At the r2SCAN+SOC level, a neutral Ge vacancy in orthorhombic Cu5 Ge1 Pt2 (space group Pbam, #55) (32-atom host supercell) shows a density of states within about 0.4 eV of the Fermi energy of 0.295 states/eV per atom.
According to r2SCAN+SOC, neutral antisite Sc on the La sublattice in cubic La1 Sc1 Zn4 (space group F-43m, #216) (24-atom host supercell) has a density of states within about 0.4 eV of the Fermi energy of 0.675 states/eV per atom.
According to r2SCAN+D3(BJ)-ATM, Ge at the Si position in hexagonal C1 Hf2 Si1 (space group P63/mmc, #194) (site fraction 1/8) has a density of states within about 0.4 eV of the Fermi energy of 0.338 states/eV per atom.
At the PBEsol level, a neutral Y vacancy in YTaAl (space group P4/nmm) (24-atom cell) shows a density of states within about 0.4 eV of the Fermi energy of 0.941 states/eV per atom.
At the HSE06 level, Ca6Mg3Cu10Au2Ga9 (space group C222) (close pair) shows a density of states within about 0.4 eV of the Fermi energy of 0.374 states/eV per atom.
According to HSE06, orthorhombic C2 Hf1 P2 Zr5 (space group Amm2, #38) has a density of states within about 0.4 eV of the Fermi energy of 0.339 states/eV per atom.
At the r2SCAN level, a neutral native Ge interstitial in monoclinic ordered Sn0.375Ge0.5625Si0.0625 (space group Cm, #8) (32-atom host supercell) shows a density of states within about 0.4 eV of the Fermi energy of 0.255 states/eV per atom.
At the PBEsol level, a neutral interstitial N atom in D019 WIr3 (24-atom host supercell) shows a density of states within about 0.4 eV of the Fermi energy of 0.596 states/eV per atom.
According to PBEsol+D3(BJ), trigonal diindium tritelluride (space group P-3m1, #164) has a density of states within about 0.4 eV of the Fermi energy of 0.474 states/eV per atom.
According to HSE06, neutral antisite Al on the Y sublattice in tetragonal Al1 Cu3 Y2 Zn4 (space group P-4m2, #115) (40-atom host supercell) has a density of states within about 0.4 eV of the Fermi energy of 0.406 states/eV per atom.
According to r2SCAN+SOC, neutral antisite Pd on the Te sublattice (5-fold site) in monoclinic La1 Pd6 Te2 (space group Cm, #8) (36-atom host supercell) has a density of states within about 0.4 eV of the Fermi energy of 0.508 states/eV per atom.
At the HSE06 level, Pb at the Mo position in cubic Mo1 Ni5 (space group F-43m, #216) (site fraction 1/4) shows a density of states within about 0.4 eV of the Fermi energy of 0.582 states/eV per atom.